trigonal Rh6Na11KF36 [P3] by r2SCANh → heat of formation -2.40 eV per atom
BaHfSi3O9 [P-6c2] by r²SCAN → theoretical density 4.54 g/cc, E_hull (compound itself excluded from the hull) -20 meV atom⁻¹, energy of cohesion 6.74 eV per atom
AgPH2 [I422] by r²SCAN → net magnetic moment μ 0.00 Bohr magnetons per atom
tetragonal VAl2CuN4 [I-42m] by r²SCAN → heat of formation -1.02 eV per atom